DFT results

Se diffusion in the Rh bulk / r²SCAN (remark: this method missed its lab check) / E(substitutional Se) − E(most stable Se state there): 0.00 eV / energy of the Se_Rh–v_Rh pair above the most favourable Se configuration there: 1.18 eV